Task: estimate the PBEsol result for the (100) surface of PtNiSi2 (Pmn21) (3.5 Å film).
Answer: E_surf 1.86 J/m^2

Task: estimate the PBEsol0 result for the In_Ga defect in Al₄GaN₅ (R3m) (1 in 4).
Answer: calculated max. energy gap near E_F 4.517 eV and calculated energy gap between occupied and unoccupied states 4.517 eV